Simulation summary

| Crystal | Space group | System | expt. | Method | E$_f$ [eV/atom] |
|---|---|---|---|---|---|
| MoW$_2$O$_7$ | P1 | - | - | r2SCAN+U+rVV10 | -2.01 |
| Ca2VO4F | P21/c | - | - | r2SCAN meta-GGA | -3.32 |
| Ba2Si(BF4)2F6 | P-1 | - | - | r2SCAN meta-GGA | -3.63 |
| W5Si2 | I4/mmm | - | - | r2SCAN meta-GGA | -0.13 |
| ZnGeAs$_2$ | F$\bar{4}$3m | - | ZnGeAs2 (I-42d): formation enthalpy = -73.2 kJ/mol | r2SCAN+rVV10 | -0.13 |
| ZrSc$_3$N | P$\bar{3}$m1 | - | - | r2SCAN meta-GGA | -0.86 |
| BiCaNaO$_4$ | Imma | - | - | HSE06 hybrid DFT | -1.66 |
| La2Si2O7 | C2/c | - | - | HSE06 hybrid DFT | -3.31 |
| OsTaC | P3 | - | - | r2SCAN meta-GGA | -0.31 |
| SnIrNiMnV$_4$ | P4/nmm | - | - | r2SCAN meta-GGA | -0.28 |
| Cu$_3$Ti$_3$Sb$_4$ | P2$_1$/c | - | - | r2SCAN+rVV10 | -0.33 |
| Ba3La2Sb4 | P21/c | - | - | r2SCAN meta-GGA | -1.40 |
| MoTl$_2$O$_6$ | C2/c | - | - | r2SCAN meta-GGA | -1.34 |
| Ga$_2$ScNiS$_5$ | P3m1 | - | - | r2SCAN+rVV10 | -1.10 |
| Ga$_2$C$_3$N$_6$ | R$\bar{3}$c | - | - | r2SCAN+rVV10 | -0.11 |
| FePtInO5 | P2/m | - | - | r2SCAN+U | -1.36 |
| TiCa$_3$O$_5$ | P4/mbm | - | - | r2SCAN meta-GGA | -3.29 |
| Mo$_2$AlMnNiLi$_3$O$_8$ | C222 | - | - | r2SCAN+U | -2.16 |
| CrS | P2$_1$/c | - | CrS (phase not stated): formation enthalpy = -37.2 kcal/mol (298 K) | r2SCAN meta-GGA | -0.88 |
| ZrSr$_3$O$_5$ | Pnma | - | - | r2SCAN meta-GGA | -3.24 |
| MgVN2 | P2/c | - | - | r2SCAN meta-GGA | -1.18 |
| NbO$_4$SeF | Pca2$_1$ | - | - | r2SCAN+rVV10 | -2.11 |
| Sc$_5$Ge$_2$ | P$\bar{1}$ | - | - | r2SCAN meta-GGA | -0.65 |
| Cu$_2$O$_3$ | Fdd2 | - | - | SCAN | -0.58 |
| La2BiS | P63/mmc | - | - | r2SCAN meta-GGA | -1.75 |
| ReSrO$_3$ | Cmc2$_1$ | - | - | r2SCAN meta-GGA | -2.17 |
| Fe2ZrS7 | Cm | - | - | r2SCAN+rVV10 | -0.70 |
| CoMn$_4$SiB$_2$ | C2/m | - | - | r2SCAN meta-GGA | -0.33 |
| Tl2YOsO7 | Cmmm | - | - | r2SCAN meta-GGA | -1.63 |
| Sn$_5$ZnSr | P3m1 | - | - | r2SCAN meta-GGA | -0.26 |
| In$_2$MgSrO$_5$ | Pbam | - | - | r2SCAN meta-GGA | -2.32 |
| LiSrCuO2 | C2/c | no spin | - | r2SCAN meta-GGA | -1.90 |